With DD-PBE0 on HSE06 geometries, we obtain for N on O's site next to interstitial F in monoclinic ZrO2 (P21/c) (charge -1, spin 1/2, on the O site with 3 Zr at a mean 2.09 Å, about C1 symmetry, nucleus: F with 1 N at 2.16 Å, 3 Zr at 2.23 to 2.54 Å and 3 O at 2.36 to 2.47 Å, part of the defect, 2.16 Å from the atom with the most spin) (remark: this charge is never the stable one) an isotropic ¹⁹F hyperfine coupling a of 516 MHz, an axial ¹⁹F hyperfine coupling b (A∥ = a + 2b) of 147 MHz and a net spin on the atom (in its Voronoi cell) of 0.082 electrons.